At the DFT (r2SCAN) level, an O atom (bonded to 3 In and 1 Zn; 2.98 Å from the defect) at interstitial H (charge +1; as a hydroxyl; nearest metals In at 2.7 Å, Zn at 2.8 Å, In at 2.8 Å, In at 3.1 Å and In at 3.1 Å) in a-InGaZnO4 obtained at a quenching rate of 270 K ps⁻¹ (remark: such values missed their lab check; a learned potential made the glass; includes a lasting rearrangement of the glass; the sign means little, as η is near 1) shows a ¹⁷O QCC (C_Q) of -1.74 MHz and an EFG asymmetry parameter η of 0.94.